First-principles data

DD-PBE0 on HSE06 geometries gives a Ga-on-N antisite defect (GaN) in wurtzite gallium(III) nitride (space group P63mc) (charge +2, spin 1, about C3v symmetry, nucleus: Ga with 3 N at 1.90 to 1.92 Å and 1 Ga at 2.37 Å, 2.37 Å from the atom with the most spin, mean of 3 alike) a C_Q(⁶⁹Ga) of 41.7 MHz and a Voronoi spin population of the atom of 0.171 electrons.
PBEsol on HSE06 geometries predicts that Cr substituting for Ga (CrGa) in IGZO (space group P2/m) (Ga and Zn ordered in rows, charge +1, spin 1, about Cs symmetry, nucleus: Ga with 4 O at 1.87 to 1.88 Å, 3.18 Å from the atom with the most spin) has a C_Q(⁶⁹Ga) of 8.59 MHz and a Voronoi spin population of the atom of 0.008 electrons.